We ran BEEF-vdW on the (110) face of AlRh2Ta (P4/mmm) (4.1 Å thick film) and found that its average DOS within approximately ±0.2 eV of the Fermi level is 0.766 states/eV per atom.
When Pd4Cr (I4/m) is calculated with r2SCAN+SOC (remark: not the ground state), the average DOS within approximately ±0.2 eV of the Fermi level is 1.185 states/eV per atom, the largest local magnetic moment (spin contribution) is 3.507 μB and the largest orbital moment magnitude on any atom is 0.030 μB.
We ran PBEsol on the (110) face of NiAuSb (F-43m) (4.2 Å thick film) and found that its average DOS within approximately ±0.2 eV of the Fermi level is 0.907 states/eV per atom.
When the (010) surface of Hf3Mo2Pd (Cmmm) (6.9 Å film) is calculated with r2SCAN+SOC, the average DOS within approximately ±0.2 eV of the Fermi level is 1.038 states/eV per atom.
We ran HSE06 on a (10-10) surface slab of ZnTi2N (thickness ≈ 13 Å) and found that its average DOS within approximately ±0.2 eV of the Fermi level is 0.397 states/eV per atom.
We ran LDA on a (110) film of MgSc3In2 (about 8 Å thick) and found that its average DOS within approximately ±0.2 eV of the Fermi level is 1.386 states/eV per atom.
We ran rev-vdW-DF2 on the (11-20) face of AlAuTi (P-6m2) (4.3 Å thick film) (remark: doubtful) and found that its average DOS within approximately ±0.2 eV of the Fermi level is 1.404 states/eV per atom.
We ran r2SCAN+SOC on Pd4Pt5Ru (P4/mmm) and found that its average DOS within approximately ±0.2 eV of the Fermi level is 1.409 states/eV per atom.